Simulation summary

[transition-state theory on rev-vdW-DF2//r2SCAN+rVV10] amorphous SiO2 surface bearing 4.1 OH groups per nm², H2 adsorbed on a full inhibitor layer of pivalic acid (bound by tBuCOOH + OH* → C5H9O2* + H2O; 2.8 per nm²), 1.45 nm² periodic slab model (remark: r2SCAN+rVV10 missed its lab check on layers' densities and losses; one patch of a glass that a learned potential made; the slab has a lower form): molecular desorption activation energy from the local Arrhenius slope at 250 °C = 0.04 eV, decadic logarithm of the molecular desorption rate constant in s⁻¹ at 150 °C = 12.2, decadic logarithm of the molecular desorption rate constant in s⁻¹ at 250 °C = 12.3, decadic logarithm of the molecular desorption rate constant in s⁻¹ at 350 °C = 12.3, decadic logarithm of the molecular desorption rate constant in s⁻¹ at 450 °C = 12.4